{"formula": "thermal ALD of Rh on Rh(111) from Rh(Me-amd)(CO)2, then NH3", "case": "doses: 10 Pa for 2 s then 100 Pa for 10 s, with 5 s purges, Me-amd: N,N'-dimethylacetamidinate", "xc": "a mean-field microkinetic model on rev-vdW-DF2 (worse than guessing on published processes)", "remark": "this model missed its lab check; the model has no sink for the precursor's carbon, so any that stays limits growth; no growth of Rh, with solid C favoured; that may be false, as this functional puts deposition too far uphill", "net Rh GPC at 100 °C [atoms/nm²]": 0.00}